Calculated properties

| crystal | case | theory | remark | overall barrier to travel 10 Å from the most stable position [eV] |
|---|---|---|---|---|
| Na atom dissolved interstitially in amorphous SiO<sub>2</sub> | charge +1, mean over cells | DD-PBE0 on r2SCAN geometries | the same calculation in r2SCAN missed its lab check; a learned potential made the glass | 0.45 |
| Sr atom dissolved interstitially in amorphous InGaZnO<sub>4</sub> | charge +2, mean over cells | PBEsol on r2SCAN geometries | not checked against measurements; a learned potential made the glass | 3.04 |